Simulation summary

According to scalar-relativistic PBE0, an isolated neutral Be–Si atom pair (lowest-lying state found, measured from the free-atom dissociation limit) (remark: not checked against measurements) has a potential energy of interaction with the atoms 0.05 Å apart of 11511.7 eV, a potential energy of interaction with the atoms 0.07 Å apart of 7363.2 eV, a potential energy of interaction with the atoms 0.1 Å apart of 4394.5 eV, a potential energy of interaction with the atoms 0.125 Å apart of 3090.9 eV, a potential energy of interaction with the atoms 0.15 Å apart of 2280.1 eV and a potential energy of interaction with the atoms 0.2 Å apart of 1380.7 eV.
According to rev-vdW-DF2, the surface reaction SiH₂CH₃_ads → CH₃_ads + SiH₂_ads over Ru(0001) (remark: this method missed its lab check; a bond is so stretched that an adsorbate may be little more than its pieces; the barrier may be far too high, as the path may not begin at the reactant's lowest pose) has an ETS − EIS, with the adsorbed reactant as initial state of 1.07 eV.
According to ωB97M-V/C-PCM//B3LYP-D4, the aqueous cleavage of the Si-O bond of Si(CH2SiH3)(OH)2-OSiH3 (a cluster model of a low-k film or a silane's monolayer) by HF with H3O⁺ (3 further explicit waters, etchant at 1 mol/L, its parts already together, associative path) (remark: this method missed its lab check; the change with temperature is unreliable) has a decadic logarithm of the Eyring–Polanyi rate per bond in s⁻¹ at 80 °C with the pre-formed etchant complex at 1 mol dm⁻³ of 1.5.
According to harmonic transition-state theory on RPBE//rev-vdW-DF2, BHCl(a) → BCl(a) + H(a) on the Mo(321) facet has a log10 of the forward rate constant in s⁻¹ at 200 °C of 10.4, a log10 of the forward rate constant in s⁻¹ at 300 °C of 10.9, a log10 of the forward rate constant in s⁻¹ at 400 °C of 11.2 and a base-10 logarithm of the per-site reverse rate constant in s⁻¹ at 300 °C and unit coverages of 4.4.
According to r2SCAN ΔSCF, an oxygen interstitial (Oᵢ) in alpha-quartz SiO₂ (charge 0, atom: Si with 4 O at 1.61 to 1.62 Å, 4.3 Å from the defect) (remark: such values missed their lab check; the frozen core may make Si's shifts 10 to 20% too large) has a Si 2p core-electron binding energy shift (ΔCEBE) relative to the pristine lattice of 0.10 eV, an initial-state term of ΔEB(Si 2p) (defective minus perfect crystal) of 0.10 eV and a final-state relaxation contribution to the Si 2p BE shift from the perfect-lattice value of 0.00 eV.
At the harmonic transition-state theory on rev-vdW-DF2 level, *BBB → *B2 + *B on t-WSi₂(112) (tetragonal phase, Si-terminated) (remark: this method missed its lab check on barriers; an adsorbed atom has sunk below the surface; the surface itself rearranges; a lower path, on which other bonds change too, may exist; only an estimate, as no saddle converged) shows a base-10 logarithm of the per-site reverse rate constant in s⁻¹ at 300 °C and unit coverages of 5.8.
According to HSE06 (partly with r2SCAN force constants) + T-matrix and Boltzmann transport, substitutional vanadium in Si (defect charge -1, spin moment 2 μB, concentration 1·10²⁰ cm⁻³, neglecting scattering by free electrons and holes) (remark: the same calculation in r2SCAN missed its lab check on dopants that give free carriers; leaves out scattering by the defect's spin or reorientation; from a small supercell, whose images affect the defect strongly) has a κL (300 K, defect mass perturbation only) of 139 W m-1 K-1 and a κL (300 K, defect IFC perturbation only) of 96.0 W m-1 K-1.
According to r2SCAN+rVV10, a Cl atom (in ClSn; bonded to Sn, and to Al of the surface) of reacted SnCl4 (split into Cl3Sn (on Al and Ni) and Cl (on Al and Ni)) on bare NiAl(110) (coverage 1.08 per nm²) (remark: other products may be lower) has a Cl–Sn bond length of 2.68 angstrom, a chlorine–aluminum bond distance to the surface of 2.33 angstrom and a z coordinate relative to the highest non-hydrogen atom of the slab without adsorbate of 2.4 angstrom.
According to rev-vdW-DF2//r2SCAN+rVV10, SiCl4 adsorbed on fluorinated β-Ga2O3(010), with 2.9 terminal F and 8.7 bridging F per nm² (coverage 0.73 per nm², intact) (remark: not checked against measurements; the surface is metastable, as it has a lower form; at best metastable, as a reacted form is lower in r2SCAN+rVV10) has an adsorption energy, negative when adsorption is favourable of -0.53 eV.
At the LAK on r2SCAN geometries level, InGaZnO4 (R3m) with W on 11.1% of the Zn sites (1.4×10²¹ cm⁻³) (crystal with Ga and Zn in separate layers, periodic array of neutral dopants, at the undoped r2SCAN lattice, site symmetry m, no spin-orbit coupling) (remark: not checked against measurements) shows a Fermi energy measured from the bottom of the conduction band for rigid filling of the undoped host bands with as many electrons of 1.848 eV and a density of states at the Fermi energy for a rigid-band model of the pristine host with equal electron density of 3.1e+21 per eV per cm³.
At the r2SCAN+rVV10 on rescaled rev-vdW-DF2 geometries level, substitutional Pt at the Mo site 2.4 Å below the Si-terminated Mo₃Si(110) surface (remark: the same calculation in rev-vdW-DF2 missed its lab check on pure metals) shows a substitutional energy of Pt at the Mo site (μ_Pt and μ_Mo from the pure solids) of 0.70 eV and a ΔE_seg (this site minus the equivalent site at 4.1 Å depth) of -0.46 eV.
At the HSE06 ΔSCF on r2SCAN+rVV10 geometries level, a Cl atom (in Cl5Si2; bonded to Si; one of 5 alike) of the adsorbed product of the step O-H* + Si2Cl6 → O-Si(SiCl3)Cl2* + HCl (SiCl3 = trichlorosilyl) on amorphous InGaZnO4 with 6.9 OH per nm² (coverage 0.86 per nm²) (remark: not checked against measurements; one small patch, and a learned potential made the glass; the surface is metastable, as it has a lower form; the product may have lower forms) shows a Cl 2p3/2 core-level shift with respect to Si-bound Cl in gaseous Si₂Cl₆ of -1.31 eV.